Calculated properties

Zr2O (space group Pnnm); MACE-MPA-0 (machine-learned potential) (remark: doubtful: it relaxed to a cell whose proportions differ from the given one's by over 8%); C44 94.09 GPa; Poisson's ratio (Voigt–Reuss–Hill average) 0.368; longitudinal acoustic velocity (polycrystalline average) 6.092 km s⁻¹; aggregate shear-wave velocity VS 2.784 km s⁻¹; Debye temperature from elastic constants 367.2 K
Ag1 C1 N1 O1 (space group R-3), In on the Ag site, 8.33% In; HSE06; a-axis length 16.33 angstrom; c 5.835 angstrom; ⟨dNN⟩ (dopant site, 2-fold coordination) 2.669 angstrom; change in cell volume per atom 5.406 %
MgIn2O4 (space group Imma), Ag substituting for Mg, 1 in 4; r2SCAN-L; cell spin magnetic moment 1 Bohr magnetons; largest local spin magnetic moment μ_spin 0.424 Bohr magnetons
Al2 Ga1 Ni1 Rh2 Ti3 (space group Amm2), neutral N at an interstitial site, 27-atom cell; r2SCAN; D(E) averaged from about 0.4 eV below to about 0.4 eV above EF 0.490 states/eV per atom
MgNiO3 (space group Pnma), (100) surface, 7.7 Å film; PBEsol+DMFT; highest long-lived on-site d-electron moment in the paramagnetic (PM) phase 0.049 Bohr magnetons; maximum instantaneous local moment of a d shell 1.243 Bohr magnetons
Ag2In2Se3S (space group Pc); HSE12s; calculated Eg 1.40 eV
Bi1 Sc4 Se3 (space group Pmmm), neutral H at an interstitial site, 32-atom cell; PBEsol; D(E) averaged from about 0.4 eV below to about 0.4 eV above EF 0.554 states/eV per atom
Cu7 La1 O12 (space group Im-3), neutral La-on-Cu antisite (6-fold site), 40-atom cell, from the pure elements; SOGGA11 (remark: doubtful: it includes the strain energy of another functional's geometry); E_form -3.58 eV